| formula | case | theory | remark | reactive adsorption energy from the gas (negative if exothermic) [eV] |
|---|---|---|---|---|
| hexafluorobutadiene adsorbed on α-cristobalite SiO2(101) with 4.9 Si-CH3 per nm² | coverage 0.61 per nm², reacted: C5H3F6 (with CH3 from the surface, on Si) | r2SCAN+rVV10 | not checked against measurements; other products may be lower | -1.09 |